Calculated properties

When a Si dangling bond (backed by two Si and one O) with added O near the interface of HfO2/SiO2 on Si(001) (bottom interface Si(001)/SiO2, no. 4, 0.5 Å on the Si side) is calculated with HSE06 hybrid DFT (remark: one site in one model; the site was built around H, so may be tight; a lower structure may be missing; not checked against measurements), the detachment energy of oxygen as a free atom, with the charge state staying at 0 is 5.40 eV.